Computed values

| Crystal | Theory | r(Si-Br), leaving ligand, reactant geometry [Å] | Total Wiberg-Mayer bond index to the leaving ligand | Inverse compliance constant of the breaking bond [N/m] | net Bader charge on the leaving group in the reactant [e] | D_e (frozen fragment geometries) [kJ mol⁻¹] |
|---|---|---|---|---|---|---|
| gas-phase reaction SiBr2 → SiBr + Br | PBE0-D3(BJ) | 2.246 | 1.12 | 195 | -0.67 | 376 |